amorphous phase of In-Ga-Zn-O with 2:1:1 cation stoichiometry, Ga atom (bonded to 4 O; 3.68 Å from the defect) at an O vacancy (charge 0; the missing O was bonded to 1 In, 1 Ga and 1 Zn; nearest metals Ga at 1.5 Å, In at 1.7 Å, Zn at 2.0 Å, Ga at 3.1 Å and Zn at 3.5 Å) by HSE06 on r²SCAN geometries (remark: such values missed their lab check; a learned potential made the glass; the sign means little, as η is near 1) => gallium-71 quadrupolar coupling C_Q 16.8 MHz
fcc Rh(110) with a flat, clean surface, primitive surface cell by r2SCAN (remark: not checked against measurements) => R_inter (fraction of electrons reflected into another band) 0.25
amorphous SiO₂ after drying, with 1.4 free OH/nm² and exposed, strained Si centers, surface O atom (bonded to H and Si, and to Hf of the adsorbate; 0.3 Å below the adsorbate-free surface's top heavy atom) beside intact adsorbed HfBr4, surface coverage 0.69 nm⁻² by PBEsol ΔSCF on r²SCAN+rVV10 geometries (remark: its lab check passed, but had no case like this; one small patch, and a learned potential made the glass; the surface is metastable, as it has a lower form; at best metastable, as a reacted form is lower) => O 1s binding energy (referenced to the vacuum level of the adsorbate-free surface, calibrated to one measured line) 539.46 eV, binding energy offset of the oxygen 1s photoemission peak from the substrate's own peak 1.28 eV
θ-CuAl2 (I4/mcm), Ni on Al's site by r2SCAN (remark: not checked against measurements) => lowest principal value of the force dipole tensor (positive when it dilates the crystal) -8.2 eV, intermediate eigenvalue of the elastic dipole tensor (positive for lattice expansion) -4.8 eV, elastic dipole tensor, max. principal value (> 0 for expansion) -1.8 eV
two-atom system of uncharged Sc and Rh in free space, lowest state found, E(AB) − E(A) − E(B) by scalar-relativistic ωB97M-V (remark: not checked against measurements) => energy relative to the separated atoms at R = 0.25 Å 9781.4 eV, energy relative to the separated atoms at R = 0.3 Å 6520.9 eV, energy relative to the separated atoms at R = 0.35 Å 4377.9 eV, energy relative to the separated atoms at R = 0.4 Å 3051.4 eV, energy relative to the separated atoms at R = 0.45 Å 2197.3 eV, energy relative to the separated atoms at R = 0.5 Å 1620.5 eV
gas-phase dissociative ionization e⁻ + InMe2(iPr) → InMe2 + iPr⁺ + 2 e⁻ by ωB97M-V//ωB97X-D3(BJ) (remark: not checked against measurements) => 0 K thermochemical limit for the reaction 9.53 eV
a-In₂O₃, In atom (neighbours O at 2.08, 2.09, 2.12, 2.20 and 2.46 Å; nearest metal In at 3.26 Å; 3.09 Å from the defect) at interstitial H (charge +1; as a hydroxyl; nearest metals In at 2.9 Å, In at 2.9 Å, In at 2.9 Å, In at 3.1 Å and In at 3.1 Å) by LAK on r²SCAN geometries (remark: such values missed their lab check, which had only other elements; a learned potential made the glass) => ¹¹⁵In NQCC (C_Q) 201 MHz, electric field gradient asymmetry parameter 0.25
Fe grain-boundary diffusion in fcc Cu along the Σ5 (210)[001] symmetric tilt boundary by PBEsol (remark: the same calculation in r2SCAN missed its lab check) => Fe interstitial(cy) migration barrier along [001] 0.74 eV
ZrN (Fm-3m), Sn diffusion by exchange with a vacancy, N-site species + V_N pair, chemical-potential range cut off by elemental precipitation or spontaneous vacancies, stability against other compounds not imposed by RPBE on r²SCAN geometries (remark: the same calculation in r2SCAN missed its lab check; diffusion in real samples may be far faster) => diffusion activation energy at the equilibrium vacancy concentration under Zr-rich conditions 2.62 eV, diffusion activation energy at the equilibrium vacancy concentration under N-rich conditions 4.59 eV
scission of CH₃N(CH₃)CH₂C(CH₃)O* into CH₃N(CH₃)CH₂C(CH₂)O* and H* on the (100) face of the δ phase of Ni₂Si terminated by Ni (axes b < a < c) by harmonic transition-state theory on optB88-vdW//rev-vdW-DF2 (remark: the same calculation in rev-vdW-DF2 missed its lab check on barriers) => 200 °C forward rate constant, log10(k/s⁻¹) 7.6, 300 °C forward rate constant, log10(k/s⁻¹) 8.4, 400 °C forward rate constant, log10(k/s⁻¹) 8.9, base-10 logarithm of the per-site reverse rate constant in s⁻¹ at 300 °C and unit coverages 7.4, log10 of the reactive sticking probability at 300 °C 0.0
TaBr₅ adsorbate on Al₃Ta(110), Al-terminated by r²SCAN+rVV10//rev-vdW-DF2 (remark: the same calculation in rev-vdW-DF2 missed its lab check) => surface binding energy of the adsorbate, E_b (negative if bound) -2.64 eV, energy of formation from Ta(s), HBr(g) and H₂(g) -6.78 eV
IrCl₂(OH)(g) dissociating to IrCl₂(g) and OH(g) by CCSD(T)//ωB97X-D3(BJ) (remark: not checked against measurements; a ground state's spin is unsure) => ΔE_diss(0 K) 2.61 eV